Task: estimate the DFT (r2SCAN) result for Mo2CrB2 (space group Immm).
Answer: site moments (Cr) 0.13 μB

Q: What does r2SCAN+rVV10 give for Y5CoBi2 (space group Pnma)?
A: The site moments (Co) is -1.11 μB.

Task: estimate the DFT (r2SCAN) result for VCo2Pt3 (space group Cmmm).
Answer: site moments (V) -1.46 μB

Task: estimate the DFT (r2SCAN) result for Na2PdIrF8 (space group P-1).
Answer: site moments (Ir) 0.50 μB